Calculated properties

crystal  system  method  remark  result
180° domain wall lying on (11-20) in R3c LiNbO3  Y-type domain wall, biaxial strain of +1% (⊥ c)  HSE06 on r2SCAN+rVV10 geometries  not checked against measurements  domain wall formation energy per unit area 180.6 mJ/m²; domain-wall motion barrier per unit wall area 33.2 mJ/m²
(011) boundary between two Pca21 Hf0.75Zr0.25O2 domains whose polarizations differ by 90° and meet head to tail  a twin that exchanges b and c, by the operation (-a,c,b), cations ordered with one Zr in each 12-atom cell  r2SCAN meta-GGA  not checked against measurements  domain wall formation energy per unit area 609.9 mJ/m²; Em of the whole wall for one step, with O retained in its cation tetrahedron 92.8 mJ/m²; polarisation jump ΔP across the wall, oxygen not leaving its cation tetrahedron 73.8 μC/cm²
180° domain wall on (010) in polar orthorhombic (Pca21) HfO2  tetragonal distortion pattern preserved, polar layers offset by half a unit cell, strain perpendicular to the polar axis of -3% along a and 0% along b  r2SCAN meta-GGA  not checked against measurements  domain wall formation energy per unit area 380.5 mJ/m²; Em of the whole wall for one step, with O retained in its cation tetrahedron 113.3 mJ/m²; polarisation jump ΔP across the wall, oxygen not leaving its cation tetrahedron 113.8 μC/cm²
180° domain wall on (100) in polar orthorhombic (Pca21) ZrO2  half-cell-shifted polar layers with the tetragonal pattern kept, -2% in-plane biaxial strain, plane ⊥ polar axis  r2SCAN meta-GGA  not checked against measurements  domain wall formation energy per unit area 401.2 mJ/m²; Em of the whole wall for one step, with O retained in its cation tetrahedron 4.1 mJ/m²; polarisation jump ΔP across the wall, oxygen not leaving its cation tetrahedron 118.0 μC/cm²
the 180° domain wall on (11-20) in wurtzite CdSe  the armchair inversion boundary, at +3% biaxial strain across the polar axis  HSE06 on r2SCAN+rVV10 geometries  not checked against measurements  domain wall formation energy per unit area 77.6 mJ/m²; domain-wall motion barrier per unit wall area 73.3 mJ/m²
180° polarization domain wall on (10-10) in wurtzite-structure Zn0.917Be0.083O  zigzag inversion domain boundary (IDB*), single random configuration of 216 sites  HSE06 on r2SCAN+rVV10 geometries  not checked against measurements  domain wall formation energy per unit area 144 mJ/m²; mean areal energy barrier for flat-wall motion over one step 240 mJ/m²
180° polarization domain wall on (21-30) in wurtzite-structure Al0.917Sc0.083N  IDB* inversion domain boundary, kinks every 2½ unit cells, wall step by motion of these kinks, one realization of random disorder on 216 sites  PBEsol on r2SCAN+rVV10 geometries  not checked against measurements  domain wall formation energy per unit area 247 mJ/m²
180° polarization domain wall on (11-20) in wurtzite-structure GaN  armchair polarity-inversion boundary at -4% biaxial strain across the c axis  LDA on r2SCAN+rVV10 geometries  not checked against measurements  domain wall formation energy per unit area 514 mJ/m²; domain-wall motion barrier per unit wall area 459.1 mJ/m²
180° polarization domain wall on (10-10) in wurtzite-structure Al0.333Ga0.667N  zigzag inversion domain boundary (IDB*), single random configuration of 216 sites  LDA on r2SCAN+rVV10 geometries  not checked against measurements  domain wall formation energy per unit area 323 mJ/m²; mean areal energy barrier for flat-wall motion over one step 550 mJ/m²
180° polarization domain wall on (31-40) in wurtzite-structure AlN  kinked IDB*, kink spacing 3½ cells, migrating by kink motion, -3% biaxial strain perpendicular to the polar axis  r2SCAN meta-GGA  not checked against measurements  domain wall formation energy per unit area 310.6 mJ/m²; domain-wall motion barrier per unit wall area 200.8 mJ/m²; difference in polarization between the domains on either side of the wall 298.6 μC/cm²
the 180° domain wall on (10-10) in wurtzite CdS  the zigzag inversion boundary IDB*, at -3% biaxial strain across the polar axis  r2SCAN meta-GGA  not checked against measurements  domain wall formation energy per unit area 129 mJ/m²; domain-wall motion barrier per unit wall area 236.7 mJ/m²; difference in polarization between the domains on either side of the wall 117.2 μC/cm²
180° polarization domain wall on (10-10) in wurtzite-structure Ga0.833B0.167N  zigzag inversion domain boundary (IDB*), single random configuration of 216 sites  r2SCAN+rVV10  not checked against measurements  domain wall formation energy per unit area 357 mJ/m²; mean areal energy barrier for flat-wall motion over one step 556 mJ/m²